{"formula": "a 6-atom Fe cluster on bare WC(0001), ending in W", "case": "lowest heaped or upright form", "xc": "r²SCAN+rVV10", "remark": "its magnetic state differs between methods", "smallest Fe-Fe separation within the cluster [Å]": 2.27, "d_min(W_surf) [Å]": 2.41, "cluster charge by Bader (QTAIM) partitioning [e]": -0.35, "net spin magnetisation of the cluster by Hirshfeld partitioning [Bohr magnetons]": 17.5, "adhesion energy relative to the free cluster frozen in its supported geometry (positive = bound) [eV]": 14.71}
{"formula": "a 5-atom Fe cluster on bare GaN(10-10)", "case": "lowest flat-lying form", "xc": "r²SCAN+rVV10", "smallest Fe-Fe separation within the cluster [Å]": 2.30, "d_min(N_surf) [Å]": 1.89, "cluster charge by Bader (QTAIM) partitioning [e]": 1.45, "net spin magnetisation of the cluster by Hirshfeld partitioning [Bohr magnetons]": 16.4, "adhesion energy relative to the free cluster frozen in its supported geometry (positive = bound) [eV]": 10.03}
{"formula": "Ir(111)-supported Fe5 cluster", "case": "lowest flat-lying form", "xc": "r²SCAN+rVV10", "smallest Fe-Fe separation within the cluster [Å]": 2.54, "d_min(Ir_surf) [Å]": 2.44, "cluster charge by Bader (QTAIM) partitioning [e]": 2.28, "net spin magnetisation of the cluster by Hirshfeld partitioning [Bohr magnetons]": 3.1, "adhesion energy relative to the free cluster frozen in its supported geometry (positive = bound) [eV]": 15.49}
{"formula": "cluster of 3 iron atoms on a bare (101̄0)-oriented wurtzite ZnO substrate", "case": "lowest flat-lying form", "xc": "r²SCAN+rVV10", "smallest Fe-Fe separation within the cluster [Å]": 2.28, "d_min(O_surf) [Å]": 1.93, "cluster charge by Bader (QTAIM) partitioning [e]": 0.95, "net spin magnetisation of the cluster by Hirshfeld partitioning [Bohr magnetons]": 9.8, "adhesion energy relative to the free cluster frozen in its supported geometry (positive = bound) [eV]": 4.84}